Computed values

When CdGeO3 ilmenite (10-11) (top layer O, then Ge) is calculated with r2SCAN meta-GGA, the filled surface states above valence top is 0.15 eV and the tensile surface stress averaged over directions is 0.5 N/m.
When C13H11CdNO7 in P-1, #2 is calculated with HSE06 hybrid DFT, the theoretical layer band gap is 3.83 eV.
We ran r²SCAN+rVV10 with HSE06 band edges on a H interstitial defect in BaYCuTe2Se in Cmcm, #63 and found that its transition level above valence band (+1/0) is 0.59 eV, its transition level below conduction band (+1/0) is 0.68 eV, its transition level above valence band (0/-1) is 0.83 eV and its transition level below conduction band (0/-1) is 0.44 eV.
We ran r²SCAN with HSE06 band edges on a substitutional Er impurity at the Sr site in SrCu2O4 in I41/a, #88 (remark: further charges may be stable) and found that its unpaired electrons outside 4f shells (charge +1) is 0.00 and its unpaired electrons outside 4f shells (charge 0) is 1.